We ran r²SCAN-L on AsSb4P (Cm) (remark: doubtful: it includes the strain energy of another functional's geometry) and found that its energy of mixing from AsP5 and AsSb5 in the Cm structure is 20.76 meV/atom.